r²SCAN predicts that a neutral Nb vacancy defect (site 2 of 4) in Nb₇TaN₅ (Amm2) (26-atom supercell) has a D(E) averaged from about 0.4 eV below to about 0.4 eV above E_F of 0.458 states/eV per atom.

SG4 predicts that a (010) slab of CaCs₂ClI₃ (Immm) (thickness t = 12.1 Å) has a theoretical band gap of 3.93 eV.

LDA+U gives a neutral F vacancy defect (site 2 of 3) in a sheet of CoAuF₆ (32-atom supercell) a total spin magnetic moment of the cell of 15 Bohr magnetons and a maximum local spin moment of 3.018 Bohr magnetons.

r²SCAN predicts that Al substituting for Si (site 1 of 3) in Ti3Mo2Si3C8 (P3m1) (16.7% Al) has a D(E) averaged from about 0.4 eV below to about 0.4 eV above E_F of 0.324 states/eV per atom.

PBEsol gives a (101) thin film of SnInCu (slab thickness ca. 11 Å, Miller indices {111} in the underlying cubic lattice, Bi substitution at the outermost In positions) a theoretical band gap of 0.00 eV.

r²SCAN+SOC gives a neutral Te vacancy defect (site 1 of 4) in ZnBeTe₂ (Cm) (supercell size: 32 atoms, reference: pure elements) (remark: doubtful: it includes the strain energy of another functional's geometry) a ΔE_f of 3.45 eV.

r²SCAN predicts that Ga₂CuAuO₄ (P-6m2) has a cell volume per atom of 11.5 Å³ per atom.

PBEsol gives a Ti atom occupying a Ga lattice site (site 1 of 2) in hexagonal Ga₂S₃ (P6₁) (substitution level 1/12) an energy of substitution of -0.79 eV.